{"compound": "Y₅PAs₄", "space_group": "Immm", "method": "PET-MAD-S 1.6 (machine-learned potential)", "bulk modulus K [GPa]": 78}
{"compound": "SiGeS₄", "space_group": "I-4", "system": "under biaxial strain of -2% in the (100) plane", "method": "DFT-PBEsol", "m_e* [m_0]": 0.71}
{"compound": "cadmium gold fluoride (CdAuF₅)", "space_group": "P-1", "method": "DFT-HSE06", "min. optical phonon freq. at Γ (imag. as negative) [1/cm]": 61.59}
{"compound": "intermetallic Pt₆CdAl", "space_group": "P4/mmm", "system": "at the lattice parameters of Pt₆InAl", "method": "PET-OMat-S (machine-learned potential)", "arithmetic mean of the Voigt and Reuss shear moduli [GPa]": 50.53, "polycrystalline Young's modulus (Hill) [GPa]": 139.2, "elastic tensor component C11 [GPa]": 222.0, "elastic tensor component C12 [GPa]": 174.8, "elastic tensor component C13 [GPa]": 165.9, "elastic tensor component C33 [GPa]": 238.8}
{"compound": "Hf4O", "space_group": "Pm-3m", "method": "WC", "mean density of states in a window of roughly ±0.2 eV centred on E_F [states/eV per atom]": 0.725}
{"compound": "Ga₄NP₂Sb", "space_group": "Pm", "method": "DFT-HSE06", "calculated bandgap [eV]": 0.0}
{"compound": "barium lithium hafnium sulfide (Ba₂Li₂HfS₅)", "space_group": "C2/m", "method": "PET-MAD-S 1.6 (machine-learned potential)", "min. optical phonon freq. at Γ (imag. as negative) [1/cm]": 46.83}
{"compound": "strontium magnesium zinc silicide (SrMgZnSi₂)", "space_group": "I-4", "method": "DFT-PBEsol", "volume per atom [Å^3/atom]": 20}